{"compound": "tetragonal Li2CN2", "space_group": "I4/mmm", "system": "+3% biaxial strain in the (001) plane", "method": "PBEsol", "me* [m₀]": 0.80}
{"compound": "cubic perovskite KMgH3", "system": "-1.5% uniaxial strain along [111]", "method": "PBEsol", "me* [m₀]": 0.35}
{"compound": "BeTe", "space_group": "F-43m", "system": "-0.5% uniaxial strain along [111]", "method": "PBE+SOC", "me* [m₀]": 0.36}
{"compound": "fluorite CdF2", "space_group": "Fm-3m", "experimental value": "electron mass 0.4 m_e", "method": "r2SCAN", "me* [m₀]": 0.40}
{"compound": "K4Mg4Sb3P", "space_group": "I4mm", "method": "PBEsol", "me* [m₀]": 0.17}
{"compound": "tetragonal ordered Mg0.5Hg0.5S", "space_group": "P-4m2", "system": "-2% biaxial strain in the (001) plane", "method": "PBEsol", "me* [m₀]": 0.14}
{"compound": "akimotoite (MgSiO3)", "space_group": "R-3", "method": "PBE", "me* [m₀]": 0.39}
{"compound": "berndtite (SnS2)", "space_group": "P-3m1", "method": "r2SCAN+D3(BJ)", "me* [m₀]": 0.43}
{"compound": "CaAl2Si2-type BaMg2As2", "space_group": "P-3m1", "method": "PBEsol", "me* [m₀]": 0.36}
{"compound": "tetragonal Tl2CdCl4", "space_group": "I4/mmm", "method": "PBEsol", "me* [m₀]": 0.36}
{"compound": "cubic BeWO4", "space_group": "F-43m", "method": "r2SCAN", "me* [m₀]": 2.93}
{"compound": "cubic CdTe", "system": "+3.6% biaxial strain in the (001) plane, other dimensions held", "experimental value": "unstrained CdTe (zincblende, F-43m): electron mass 0.1 m_e (300 K)", "method": "PBE", "me* [m₀]": 0.04}